Calculated properties

crystal & symmetry & case & method & D(E) averaged from about 0.4 eV below to about 0.4 eV above E$_{F}$ [states/eV per atom] \\
\hline
LaAl$_{4}$ & I4/mmm & neutral $\mathrm{B_{i}}$, 25-atom supercell & BEEF-vdW & 0.462 \\
PdRh$_{2}$Se$_{4}$ & Fd$\bar{3}$m & - & r2SCAN+rVV10 & 0.511 \\
Hf$_{5}$ZrC$_{6}$ & P$\bar{3}$m1 & neutral $\mathrm{H_{i}}$, 36-atom supercell & PBEsol & 0.144 \\
VWCr2 & P4/mmm & Nb substituting for W, 1 in 8 & PBEsol & 0.640 \\